First-principles data

Q: What does hybrid DFT (HSE06) give for a 2D slab of InScSTe<sub>2</sub> (+1% in-plane biaxial strain)?
A: The calculated lowest direct band-gap energy E<sub>dir</sub> is 1.835 eV.

Q: What does DFT-PBEsol give for NbCrC [P3m1, no. 156]?
A: The average volume per atom is 11.7 Å^3/atom.